First-principles data

Formula, Space group, System, Functional, Remark, Minimum interatomic distance r_min for Ir-Ir pairs [angstrom], Closest Ir···Co contact [angstrom], Closest Ir···Si contact [angstrom], Minimum interatomic distance r_min for Co-Co pairs [angstrom], Closest Co···Si contact [angstrom], Minimum interatomic distance r_min for Si-Si pairs [angstrom]
CoSi₂, "Fm3̄m, No. 225", "Ir randomly substituted for Co, 12.1 per 100 lattice sites, or 36% of the Co sites", PBEsol, "a cell changed shape, which a film might not allow", 3.10, 3.21, 2.38, 3.60, 2.20, 2.41